compound; space group; system; method; remark; result
Ti2TaCo3; P4/mmm; -; HSE06; -; calculated VBM–CBM gap 0.00 eV
TiMo2GaC2; P63/mmc; -; HSE06; -; electronic density of states near the Fermi level (within about 0.4 eV) 0.335 states/eV per atom
Sc8ZrN6; R-3; -; HSE06; -; heat of formation -1.68 eV atom⁻¹
LaIrAl3; I4mm; -; r2SCAN+D3(BJ); -; electronic density of states near the Fermi level (within about 0.2 eV) 0.556 states/eV per atom
Zr2InSn; P4/mmm; neutral vacancy on the Sn sublattice, 32 atoms per supercell; r2SCAN+SOC; -; electronic density of states near the Fermi level (within about 0.4 eV) 0.565 states/eV per atom
Ti3C2Si; P6_3/mmc; Be on the Si site, 1 out of 8; r2SCAN; -; ΔE_sub 1.31 eV
CaPt2GeSi; P4/nmm; -; PET-OMAD-S (machine-learned potential); without LO-TO splitting; maximum zone-center phonon frequency (no LO-TO splitting) 382 cm⁻¹
Ca2Pt4NiGe3; P-4m2; -; r2SCAN; -; electronic density of states near the Fermi level (within about 0.4 eV) 0.609 states/eV per atom
ScGeNbO6; P4_2nm; Fe on the Ge site, doped with 12.5% iron; HSE06; -; "lattice constant a 4.657 angstrom; cell parameter along the c axis 9.092 angstrom; average distance from the dopant site to its 6 nearest neighbors 1.925 angstrom; relative variation of the volume per atom 0.345 %"
SiO2; C2; Sb substituting for Si (site 4 of 4), 5% Sb; PBEsol; -; "lattice constant a 7.841 angstrom; cell parameter along the b axis 11.97 angstrom; cell parameter along the c axis 4.916 angstrom; average distance from the dopant site to its 4 nearest neighbors 1.971 angstrom; relative variation of the volume per atom 1.814 %"
Mg3Y3Au2Ga; P-62m; neutral Au antisite on the Y site, 27 atoms per supercell, pure elements as reference; PET-OMAD-S (machine-learned potential); -; defect formation enthalpy ΔH_f 1.15 eV
Ti2TaAg3Al6; I4mm; -; r2SCAN; -; electronic density of states near the Fermi level (within about 0.4 eV) 0.582 states/eV per atom